Simulation summary

PBEsol gives Mg2Cd2Hg2TeS5 (space group No. 5) (uniaxial [010] strain of +3%) a strain energy Es of 1.726 meV/atom and a stress along the uniaxial loading direction (positive for tension) of 0.755 GPa.
rVV10 gives HfZr4S3Se7 (space group No. 156) (uniaxial [11-20] strain of +1%) a strain energy Es of 0.817 meV/atom and a stress along the uniaxial loading direction (positive for tension) of 1.037 GPa.
rigid-ion Morse (force field) gives rutile germanium(IV) oxide (uniaxial strain ∥ [001]: +1.6%, transverse dimensions constant) a strain energy Es of 4.123 meV/atom and a stress along the uniaxial loading direction (positive for tension) of 8.621 GPa.
rigid-ion Morse (force field) predicts that magnesium zinc oxide (MgZnO2) (space group No. 160) (+2% equibiaxial strain in (0001), other strain components zero) has a strain energy Es of 8.831 meV/atom and an average in-plane normal stress (+ tensile, − compressive) of 5.690 GPa.
PBEsol gives rock-salt barium monotelluride (space group No. 225) (+3% (110) biaxial strain) a strain energy Es of 12.81 meV/atom and an average in-plane normal stress (+ tensile, − compressive) of 1.611 GPa.
AM05 gives sodium lutetium sulfide (NaLuS2) (space group No. 166) (+3% equibiaxial strain in (0001), other strain components zero) a strain energy Es of 15.58 meV/atom and an average in-plane normal stress (+ tensile, − compressive) of 3.716 GPa.
HSE06 gives NaCl-type stannous selenide (uniaxial [110] strain of +2.4%) a strain energy Es of 2.836 meV/atom and a stress along the uniaxial loading direction (positive for tension) of 1.412 GPa.
PBEsol gives gallium aluminum nitride (GaAl4N5) (space group No. 44) (uniaxial [100] strain of +1%) a strain energy Es of 0.943 meV/atom and a stress along the uniaxial loading direction (positive for tension) of 2.961 GPa.
PBEsol predicts that Ga3P2Sb (space group No. 119) (+2.4% (001) biaxial strain) has a strain energy Es of 8.690 meV/atom and an average in-plane normal stress (+ tensile, − compressive) of 2.566 GPa.
TM gives cadmium hafnium tin oxide (Cd2HfSnO6) (space group No. 146) (+1.5% (0001) biaxial strain) a strain energy Es of 5.260 meV/atom and an average in-plane normal stress (+ tensile, − compressive) of 4.683 GPa.
r²SCAN predicts that InGa2AlSb4 (space group I-4) (+3% uniaxial strain along [110]) has a strain energy Es of 6.470 meV/atom and a stress along the uniaxial loading direction (positive for tension) of 2.230 GPa.
r²SCAN+rVV10 predicts that GeSb2Te4 (space group R3m) (+1% biaxial strain in the (0001) plane) has a strain energy Es of 1.585 meV/atom and an average in-plane normal stress (+ tensile, − compressive) of 0.796 GPa.
r²SCAN predicts that Zn3S2Se (space group I-4m2) (-1.5% biaxial strain in the (100) plane, other dimensions held) has a strain energy Es of 5.444 meV/atom and an average in-plane normal stress (+ tensile, − compressive) of -2.725 GPa.
SevenNet-l3i5 (machine-learned potential) gives scandium palladium copper germanide (ScPdCuGe2) (space group No. 119) (-3.6% (001) biaxial strain) a strain energy Es of 17.51 meV/atom and an average in-plane normal stress (+ tensile, − compressive) of -4.984 GPa.
PET-OMAD-S (machine-learned potential) predicts that intermetallic Nb4Mo (space group No. 87) (-1% (001) biaxial strain) has a strain energy Es of 2.678 meV/atom and an average in-plane normal stress (+ tensile, − compressive) of -2.529 GPa.
r²SCAN predicts that intermetallic Au2AgIn2Sn (space group No. 115) (-0.75% (001) biaxial strain) (remark: doubtful) has a strain energy Es of 0.215 meV/atom.
r²SCAN+D4 gives SiO2 (space group Ibam) (-3.6% biaxial strain in the (010) plane) a strain energy Es of 11.31 meV/atom and an average in-plane normal stress (+ tensile, − compressive) of -4.220 GPa.
r²SCAN predicts that Al4GeO8 (space group No. 12) (uniaxial strain ∥ [100]: +2%, transverse dimensions constant) has a strain energy Es of 2.882 meV/atom and a stress along the uniaxial loading direction (positive for tension) of 4.628 GPa.
PET-MAD-S 1.6 (machine-learned potential) predicts that NiAs-type titanium(II) selenide (+2% (11-20) biaxial strain) has a strain energy Es of 9.797 meV/atom and an average in-plane normal stress (+ tensile, − compressive) of 4.502 GPa.
r²SCAN predicts that Al2BP3 (space group P3m1) (+1% uniaxial strain along [0001]) has a strain energy Es of 1.206 meV/atom and a stress along the uniaxial loading direction (positive for tension) of 2.236 GPa.
PBEsol gives Al2NP (space group No. 160) (-4.5% (0001) biaxial strain) a strain energy Es of 36.57 meV/atom and an average in-plane normal stress (+ tensile, − compressive) of -8.791 GPa.
PET-OMAD-S (machine-learned potential) gives indium gallium nitride (InGaN2) (space group No. 160) (+2% (0001) biaxial strain) a strain energy Es of 9.337 meV/atom and an average in-plane normal stress (+ tensile, − compressive) of 5.423 GPa.
PET-OMat-S (machine-learned potential) gives GaBNSb (space group No. 156) (+2.4% (0001) biaxial strain) a strain energy Es of 12.62 meV/atom and an average in-plane normal stress (+ tensile, − compressive) of 5.169 GPa.
r²SCAN gives GaAl2PAs2 (space group I-4m2) (+1.2% biaxial strain in the (001) plane) a strain energy Es of 2.421 meV/atom and an average in-plane normal stress (+ tensile, − compressive) of 1.485 GPa.